Computed values

crystal	symmetry	method	result
C7H7IN2O	C2/c	r²SCAN+rVV10	electron occupation of the 2p subshell per nitrogen atom 3.7; occupied N 2p band center relative to the valence band maximum -5.07 eV; electron occupation of the 5p subshell per iodine atom 4.9; occupied I 5p band center relative to the valence band maximum -1.45 eV
EuGeSbO₆	P312	r2SCAN	electron occupation of the 5d subshell per europium atom 1.0; occupied Eu 5d band center relative to the valence band maximum -2.78 eV; electron occupation of the 4f subshell per europium atom 6.2; occupied Eu 4f band center relative to the valence band maximum -0.92 eV; electron occupation of the 4s subshell per germanium atom 0.6; occupied Ge 4s band center relative to the valence band maximum -7.23 eV
ZrNiPt	Cmcm	r2SCAN	electron occupation of the 4d subshell per zirconium atom 3.0; band center ε_4d − EF of occupied Zr states -2.88 eV; electron occupation of the 3d subshell per nickel atom 8.8; band center ε_3d − EF of occupied Ni states -2.16 eV; electron occupation of the 5d subshell per platinum atom 8.9; band center ε_5d − EF of occupied Pt states -4.12 eV
Ti2PdSn	P4/mmm	r2SCAN	electron occupation of the 3d subshell per titanium atom 2.9; band center ε_3d − EF of occupied Ti states -1.69 eV; electron occupation of the 4d subshell per palladium atom 9.2; band center ε_4d − EF of occupied Pd states -3.54 eV; electron occupation of the 5s subshell per tin atom 1.4; band center ε_5s − EF of occupied Sn states -8.28 eV
CrPd₉In₂	P4/mmm	r2SCAN	electron occupation of the 3d subshell per chromium atom 4.8; band center ε_3d − EF of occupied Cr states -1.86 eV; electron occupation of the 4d subshell per palladium atom 9.3; band center ε_4d − EF of occupied Pd states -2.62 eV; electron occupation of the 5s subshell per indium atom 1.1; band center ε_5s − EF of occupied In states -6.00 eV
PdAgSn2	P-3m1	r2SCAN	electron occupation of the 5p subshell per tin atom 2.6; band center ε_5p − EF of occupied Sn states -2.95 eV
GdMoO₅	P2₁/c	r2SCAN	electron occupation of the 2p subshell per oxygen atom 4.7; occupied O 2p band center relative to the valence band maximum -3.42 eV
CrMnNiGa	F-43m	r2SCAN	electron occupation of the 4s subshell per gallium atom 1.3; band center ε_4s − EF of occupied Ga states -7.63 eV; electron occupation of the 4p subshell per gallium atom 2.8; band center ε_4p − EF of occupied Ga states -3.84 eV